Simulation summary

Crystal & Symmetry & Method & me* (DOS) [m_0] & Effective density of states in the conduction band at 300 K [cm⁻³] & gap to the next-higher conduction band in the same spin channel [eV] & ΔE from CBM to opposite-spin CBM [eV] & Valence-band hole effective mass [m_0] & Density of states effective mass of holes [m_0] \\
\hline
Y6AmO12 (yttrium americium oxide) & R-3, #148 & r²SCAN & 3.9 & 1.9e+20 & 1.07 & 1.55 & 8.9 & 8.6 \\